First-principles data

HSE06 hybrid DFT gives a (110) slab of Hf-V-Zn compound Hf2VZn [P4/mmm, No. 123] (slab thickness = 6.9 Å) (remark: doubtful: it includes the strain energy of another functional's geometry) a surface energy of 1.4 J/m².
vdW-DF2 gives the Y-Hf-Ir compound YHfIr2 [P4/mmm, No. 123] a formation energy of -1.0 eV per atom.
DD-r²SCANH predicts that a neutral Ra vacancy in RaAg2SnSe4 [I222] (32-atom cell) has a calculated widest gap near the Fermi level of 1.098 eV.
DFT (PBEsol) predicts that the Ta-Cr compound Ta3Cr [P4/mmm, No. 123] has a density of states within about 0.4 eV of the Fermi level of 1.153 states/eV per atom, a shear modulus (Hill average) of 43.44 GPa, a Young's modulus (Hill average) of 122.2 GPa, an elastic constant C11 of 293.8 GPa, an elastic constant C12 of 190.1 GPa and an elastic constant C13 of 174.5 GPa.
N12 predicts that ordered In0.5Ga0.25Al0.25Te(100) surface [I-42m, No. 121] (slab thickness = 16.6 Å) (remark: doubtful: the cells may differ in a second way, such as a distortion that only some of them made, so their differences needn't come from the stated change) has an electron affinity of 4.5 eV.
r²SCAN+rVV10 predicts that the point defect Bi_S (site 2 of 3) in ordered Mg0.4Cd0.6S0.6Te0.4 [Cm, No. 8] (substitution level 1/9) (remark: doubtful: it includes the strain energy of another functional's geometry) has a substitution energy of 2.9 eV.
r2SCAN meta-GGA gives ordered MgMo0.75W0.25N2 [Imm2, No. 44] a volume of 10 Å³ per atom.
DFT (PBEsol) predicts that the neutral point defect Va_C in SnSi3CGe3 [Pmm2, No. 25] (pure-element reservoirs, 32-atom supercell) has a formation energy of -0.2 eV.